Si5GeN8 in R-3m by PET-MAD-S 1.6 (machine-learned potential) -> volume per atom 8.5 Å³ per atom
(10-10)-oriented TiMoN2 surface in P-3m1, t_film = 12.2 Å by DFT (LDA) -> density of electronic states g(E) within roughly 0.2 eV on either side of the Fermi level 0.430 states/eV per atom